Simulation summary

compound  system  method  remark  surface-normal component of the infrared intensity per cell [km/mol]
2×1-reconstructed (100) face of silicon with each row consisting of identically oriented NH2–Si–Si–H dimers  band of the bend of SiH bonded to three Si (mixed with the Si-N stretch of NH2 bonded to Si; 7 modes per cell) at the reacting site after the step N-H* + HfCl4 → N-HfCl3* + HCl, A_cell = 1.2 nm²  DFT-PBEsol  not checked against measurements; the product may have lower forms; less sure, as it couples to atoms that were held  2.6
α-cristobalite SiO2(101) surface with 4.9 single silanol groups per nm²  band of the O-H stretch of weakly hydrogen-bonded OH bonded to Si (2 modes per cell) at the reacting site before the step O-H* + SiPh(OMe)3 → O-SiPh(OMe)2* + MeOH, A_cell = 1.6 nm²  DFT-PBEsol  not checked against measurements  29